Calculated properties

Al0.67Sc0.33N (wurtzite), Mg content 4.17% and Si content 4.17% of cation sites, cell relaxed to zero stress, single Al28Sc16Si2Mg2N48 SQS, lowest-energy polarization inversion path found with no imposed uniformity, 48 f.u.
functional: HSE06 on r²SCAN+rVV10 geometries
remark: not checked against measurements
transition-state energy for polarization switching, relative to the initial polar state: 59.7 meV per formula unit

In-substituted polar orthorhombic ZrO2 with In on 6.25% of cation sites and 1.56% of the O sites vacant to compensate it, (001) layer under equibiaxial strain of +2%, one Zr30In2O63 special quasi-random cell, domain-wall-free switching through Pbcm with oxygen displaced across the cation layers
functional: HSE06 on r²SCAN+rVV10 geometries
remark: not checked against measurements
transition-state energy for polarization switching, relative to the initial polar state: 188.8 meV per formula unit

polar o-ZrO2 co-doped on the cation sublattice with Ge (6.25%) and Ti (6.25%), unstressed, a single quasi-random Zr28Ge2Ti2O64 supercell, uniform P reversal in which polar and spacer layers trade places
functional: r²SCAN+rVV10
remark: not checked against measurements; the polar phase is strongly distorted
transition-state energy for polarization switching, relative to the initial polar state: 3.0 meV per formula unit
energy of the polarization-reversed state with respect to the starting state, for a fixed dopant arrangement: -2.6 meV per formula unit
spontaneous polarization Ps (half the switched charge along c): 32.9 μC/cm2

polar orthorhombic (Pca21) HfO2 with N on 1.56% of the anion sites and F on 1.56% of the anion sites, zero stress, Hf32O62NF supercell, lowest-energy unconstrained polarization switching path found for 32 formula units
functional: DFT-LDA
remark: not checked against measurements
transition-state energy for polarization switching, relative to the initial polar state: 57.5 meV per formula unit

wz-ZnO with a cation-site Co concentration of 16.7%, cell relaxed to zero stress, single Zn40Co8O48 SQS, lowest-energy polarization inversion path found with no imposed uniformity, 48 f.u.
functional: HSE06 on r²SCAN+rVV10 geometries
remark: not checked against measurements; a structure has almost no gap, so the k-mesh may be too coarse
transition-state energy for polarization switching, relative to the initial polar state: 56.3 meV per formula unit

wurtzite AlN with In on 4.17% of the cation sites and Lu on 4.17% of the cation sites, stress-free, one quasi-random Al44In2Lu2N48 cell, lowest unconstrained path found for polarization reversal in 48 formula units
functional: DFT-LDA
remark: not checked against measurements
transition-state energy for polarization switching, relative to the initial polar state: 86.5 meV per formula unit

AlN (wurtzite), Li content 12.5% and Hf content 25% of cation sites, cell relaxed to zero stress, single Al30Hf12Li6N48 SQS, lowest-energy polarization inversion path found with no imposed uniformity, 48 f.u.
functional: DFT (r2SCAN)
remark: not checked against measurements
transition-state energy for polarization switching, relative to the initial polar state: 41.2 meV per formula unit

polar orthorhombic (Pca21) HfO2 with Sr on 6.25% of the cation sites and compensating vacancies on 3.12% of the O sites, (001) film at -2% biaxial strain, one quasi-random Hf30Sr2O62 cell, lowest unconstrained path found for polarization reversal in 32 formula units
functional: DFT (r2SCAN)
remark: not checked against measurements; the path passes a structure below both polar states
transition-state energy for polarization switching, relative to the initial polar state: 14.1 meV per formula unit

GaN (wurtzite), Mg content 8.33% and Si content 8.33% of cation sites, (0001) thin film, in-plane biaxial strain 0%, one Ga40Mg4Si4N48 quasirandom supercell, homogeneous ferroelectric switching along the path through the planar h-BN-like configuration
functional: DFT (r2SCAN)
remark: not checked against measurements
transition-state energy for polarization switching, relative to the initial polar state: 538.9 meV per formula unit
energy of the polarization-reversed state with respect to the starting state, for a fixed dopant arrangement: 2.2 meV per formula unit
spontaneous polarization Ps (half the switched charge along c): 134.3 μC/cm2

AlN (wurtzite), O content 6.25% of anion sites, compensating cation vacancies 2.08% of cation sites, (0001) film at +1% biaxial strain, Al47N45O3 cell, uniform polarization reversal through the layered hexagonal structure
functional: DFT-LDA
remark: not checked against measurements
transition-state energy for polarization switching, relative to the initial polar state: 298.0 meV per formula unit
energy of the polarization-reversed state with respect to the starting state, for a fixed dopant arrangement: 0.0 meV per formula unit

cation-deficient wurtzite Zn0.67Mg0.33O with 4.17% of cation sites vacant to compensate Si on 4.17% of cation sites, cell relaxed to zero stress, single Zn28Mg16Si2O48 SQS, lowest-energy polarization inversion path found with no imposed uniformity, 48 f.u.
functional: DFT (PBEsol)
remark: not checked against measurements
transition-state energy for polarization switching, relative to the initial polar state: 19.0 meV per formula unit

Al0.75Sc0.25N (wurtzite, anion-site occupancy: C 2.08%, O 2.08%), unstressed, one Al36Sc12CN46O SQS, uniform polarity inversion across the flat-layer hexagonal state
functional: HSE06 on r²SCAN+rVV10 geometries
remark: not checked against measurements
transition-state energy for polarization switching, relative to the initial polar state: 113.3 meV per formula unit

Al0.75Sc0.25N (wurtzite), Zn content 8.33% and Ti content 8.33% of cation sites, unstressed, one Al28Sc12Ti4Zn4N48 SQS, uniform polarity inversion across the flat-layer hexagonal state
functional: DFT (PBEsol)
remark: not checked against measurements
transition-state energy for polarization switching, relative to the initial polar state: 49.9 meV per formula unit
energy of the polarization-reversed state with respect to the starting state, for a fixed dopant arrangement: 7.2 meV per formula unit
spontaneous polarization Ps (half the switched charge along c): 110.0 μC/cm2

wz-AlN with a cation-site Y concentration of 33.3%, (0001) film, +3% biaxial strain, one Al32Y16N48 SQS, lowest-barrier unconstrained switching path found, 48 f.u.
functional: DFT (PBEsol)
remark: not checked against measurements
transition-state energy for polarization switching, relative to the initial polar state: 29.3 meV per formula unit

Pca2₁ HfO2 with 12.5% Ti on the cation sites, uniform switching through the tetragonal structure, (111) film, ε_biax = -2%, one quasirandom Hf28Ti4O64 cell
functional: DFT-LDA
remark: not checked against measurements; the tetragonal structure is distorted
transition-state energy for polarization switching, relative to the initial polar state: 58.5 meV per formula unit
energy of the polarization-reversed state with respect to the starting state, for a fixed dopant arrangement: -2.5 meV per formula unit
spontaneous polarization Ps (half the switched charge along c): 62.9 μC/cm2

polar orthorhombic (Pca2_1) Hf0.5Zr0.5O2, Al on 6.25% of cation sites, Ti on 3.12% of cation sites, compensating O vacancies on 1.56% of O sites, unstressed, a single quasi-random Zr15Hf14Al2TiO63 supercell, uniform P reversal in which polar and spacer layers trade places
functional: HSE06 on r²SCAN+rVV10 geometries
remark: not checked against measurements
transition-state energy for polarization switching, relative to the initial polar state: 37.0 meV per formula unit

polar orthorhombic (Pca21) Hf0.5Zr0.5O2, (101) film at -1% biaxial strain, one quasi-random Hf16Zr16O64 cell, uniform polarization reversal through the tetragonal structure
functional: HSE06 on r²SCAN+rVV10 geometries
remark: not checked against measurements
transition-state energy for polarization switching, relative to the initial polar state: 62.0 meV per formula unit

wz-GaN with a cation-site In concentration of 8.33%, (0001) film, +2% biaxial strain, one Ga44In4N48 SQS, lowest-barrier unconstrained switching path found, 48 f.u.
functional: HSE06 on r²SCAN+rVV10 geometries
remark: not checked against measurements
transition-state energy for polarization switching, relative to the initial polar state: 99.8 meV per formula unit

wurtzite Zn0.67Mg0.33O with S on 8.33% of the anion sites, stress-free, one quasi-random Zn32Mg16O44S4 cell, lowest unconstrained path found for polarization reversal in 48 formula units
functional: DFT (r2SCAN)
remark: not checked against measurements
transition-state energy for polarization switching, relative to the initial polar state: 54.2 meV per formula unit

wz-ZnO with a cation-site Ca concentration of 41.7%, cell relaxed to zero stress, single Zn28Ca20O48 SQS, lowest-energy polarization inversion path found with no imposed uniformity, 48 f.u.
functional: DFT (r2SCAN)
remark: not checked against measurements
transition-state energy for polarization switching, relative to the initial polar state: 19.3 meV per formula unit

polar orthorhombic (Pca21) Hf0.5Zr0.5O2 with Y on 3.12% of the cation sites and F on 1.56% of the anion sites, stress-free, one quasi-random Zr16Hf15YO63F cell, uniform polarization reversal through the tetragonal structure
functional: DFT (r2SCAN)
remark: not checked against measurements
transition-state energy for polarization switching, relative to the initial polar state: 59.2 meV per formula unit
energy of the polarization-reversed state with respect to the starting state, for a fixed dopant arrangement: 4.3 meV per formula unit
spontaneous polarization Ps (half the switched charge along c): 50.2 μC/cm2

polar o-HfO2 co-doped with cation-site La (6.25%) and anion-site H (3.12%), zero external stress, single Hf30La2O62H2 SQS cell, concerted ferroelectric switching by O migration across the cation layers via Pbcm
functional: DFT-LDA
remark: not checked against measurements
transition-state energy for polarization switching, relative to the initial polar state: 155.0 meV per formula unit
energy of the polarization-reversed state with respect to the starting state, for a fixed dopant arrangement: -0.1 meV per formula unit
spontaneous polarization Ps (half the switched charge along c): 66.2 μC/cm2

Tm-substituted polar orthorhombic HfO2 with Tm on 6.25% of cation sites and 1.56% of the O sites vacant to compensate it, unstressed, a single quasi-random Hf30Tm2O63 supercell, uniform P reversal in which polar and spacer layers trade places
functional: r²SCAN+rVV10
remark: not checked against measurements; another path to the same state is lower
transition-state energy for polarization switching, relative to the initial polar state: 98.7 meV per formula unit

Sr-substituted polar orthorhombic Hf0.5Zr0.5O2 with Sr on 3.12% of cation sites and 1.56% of the O sites vacant to compensate it, (111) epitaxial film, biaxial strain of +2%, alloy modelled by one Zr16Hf15SrO63 SQS, spatially uniform switching where the spacer layers turn polar and the polar layers turn into spacers
functional: DFT (r2SCAN)
remark: not checked against measurements; another path to the same state is lower
transition-state energy for polarization switching, relative to the initial polar state: 48.4 meV per formula unit

polar orthorhombic (Pca21) ZrO2 with La on 6.25% of the cation sites and compensating vacancies on 1.56% of the O sites, (111) film at -1% biaxial strain, one quasi-random Zr30La2O63 cell, uniform polarization reversal with the polar and spacer layers swapping roles
functional: r²SCAN+rVV10
remark: not checked against measurements
transition-state energy for polarization switching, relative to the initial polar state: 39.3 meV per formula unit
energy of the polarization-reversed state with respect to the starting state, for a fixed dopant arrangement: 29.9 meV per formula unit
spontaneous polarization Ps (half the switched charge along c): 47.4 μC/cm2
projection of the spontaneous electric polarisation onto the film normal: 27.9 μC/cm2

Nd-substituted polar orthorhombic HfO2 with Nd on 6.25% of cation sites and 1.56% of the O sites vacant to compensate it, (111) epitaxial film, biaxial strain of +2%, alloy modelled by one Hf30Nd2O63 SQS, spatially uniform switching where the spacer layers turn polar and the polar layers turn into spacers
functional: DFT (PBEsol)
remark: not checked against measurements; another path to the same state is lower
transition-state energy for polarization switching, relative to the initial polar state: 64.0 meV per formula unit

wurtzite GaN with Lu on 33.3% of the cation sites, (0001) film at -3% biaxial strain, one quasi-random Ga32Lu16N48 cell, lowest unconstrained path found for polarization reversal in 48 formula units
functional: DFT (PBEsol)
remark: not checked against measurements
transition-state energy for polarization switching, relative to the initial polar state: 74.7 meV per formula unit

wurtzite AlN with Zn on 8.33% of the cation sites and Ti on 8.33% of the cation sites, (0001) film at -3% biaxial strain, one quasi-random Al40Zn4Ti4N48 cell, lowest unconstrained path found for polarization reversal in 48 formula units
functional: DFT-LDA
remark: not checked against measurements; may be too low
transition-state energy for polarization switching, relative to the initial polar state: 94.4 meV per formula unit

Al0.75Sc0.25N (wurtzite), Mg content 2.08% and Si content 2.08% of cation sites, unstressed, one Al34Sc12SiMgN48 SQS, uniform polarity inversion across the flat-layer hexagonal state
functional: DFT (r2SCAN)
remark: not checked against measurements
transition-state energy for polarization switching, relative to the initial polar state: 131.0 meV per formula unit
energy of the polarization-reversed state with respect to the starting state, for a fixed dopant arrangement: 8.0 meV per formula unit
spontaneous polarization Ps (half the switched charge along c): 117.9 μC/cm2

hexagonal wurtzite Zn0.67Mg0.33O with 4.17% anion-site S doping, cell relaxed to zero stress, single Zn32Mg16O46S2 SQS, lowest-energy polarization inversion path found with no imposed uniformity, 48 f.u.
functional: r²SCAN+rVV10
remark: not checked against measurements
transition-state energy for polarization switching, relative to the initial polar state: 60.2 meV per formula unit

wz-GaN with a cation-site Dy concentration of 4.17%, unstressed, one Ga46Dy2N48 SQS, uniform polarity inversion across the flat-layer hexagonal state
functional: HSE06 on r²SCAN+rVV10 geometries
remark: not checked against measurements
transition-state energy for polarization switching, relative to the initial polar state: 457.8 meV per formula unit

polar orthorhombic (Pca21) Hf0.5Zr0.5O2 with Ti on 12.5% of the cation sites, (111) film at -2% biaxial strain, one quasi-random Hf14Zr14Ti4O64 cell, lowest unconstrained path found for polarization reversal in 32 formula units
functional: r²SCAN+rVV10
remark: not checked against measurements
transition-state energy for polarization switching, relative to the initial polar state: 19.8 meV per formula unit